First-principles data

amorphous InGaZnO4 of low density (5.24 g/cm³), O atom (bonded to 2 In and 1 Zn; 2.90 Å from the defect) at an O vacancy holding one H (charge +1; as H on metal; the missing O was bonded to 1 In, 2 Ga and 1 Zn; nearest metals Ga at 2.0 Å, Ga at 2.0 Å, Zn at 2.1 Å, In at 2.4 Å and Zn at 3.7 Å) by LAK on r²SCAN geometries (remark: such values missed their lab check; a learned potential made the glass; the structure isn't a minimum in HSE06) => ¹⁷O QCC (C_Q) 3.61 MHz